Calculated properties

At the PBEsol level, Ga3AuLa in I4mm shows an energy of formation of -0.70 eV per atom. At the M06-HF level, RhCsTe2 in R-3m shows a calculated band gap of 5.36 eV. At the PBEsol level, ZnTa2C in R-3m shows a density of states within about 0.2 eV of the Fermi level of 0.312 states/eV per atom, a mean Fermi velocity of 3.635 10⁵ m/s, a shear modulus (Hill average) of 98.89 GPa, a Young's modulus (Hill average) of 254.1 GPa, an elastic constant C11 of 370.2 GPa and an elastic constant C12 of 138.4 GPa. According to LDA, Ta2AgLiO6 in R3 has a calculated smallest direct gap of 2.088 eV. At the HSE06 level, Pd5Mg in Cmmm (-1.2% biaxial strain in the (001) plane) shows a lowest optical phonon at the zone centre (negative if imaginary) of 110.3 cm⁻¹. According to HSE06, HfCs2Se3 in Cmcm has an energy of formation of -1.54 eV per atom. According to PET-OMat-S (machine-learned potential), La10CuAu in I4/mmm has an energy of formation of -0.15 eV per atom. According to r²SCAN+SOC, TbNaO2 in I41/amd has a net moment of 1.49 μB per atom. At the r²SCAN+rVV10 level, Nb2CN in Amm2 shows a density of states within about 0.4 eV of the Fermi level of 0.362 states/eV per atom. At the PBEsol level, AgTeO in P1 (-1% biaxial strain in the (001) plane) (remark: without LO-TO splitting) shows a top optical phonon of 613 cm⁻¹. According to LDA, EuMg2As2 in P-3m1 has a calculated band gap of 0.00 eV. At the HSE06 level, CaCuO2 in P4/mmm (-0.75% uniaxial strain along [110]) shows a volume of 11.7 Å³ per atom. According to PBEsol, LiInC in F-43m has a bulk modulus of 101 GPa. At the r2SCAN level, AlTa3C in Cmcm shows a calculated band gap of 0.00 eV. At the HSE06 level, RuAl7 in P2/m shows a density of states within about 0.2 eV of the Fermi level of 0.342 states/eV per atom. At the HSE06 level, Hf4N2AsTe in P-6m2 shows a density of states within about 0.2 eV of the Fermi level of 0.337 states/eV per atom.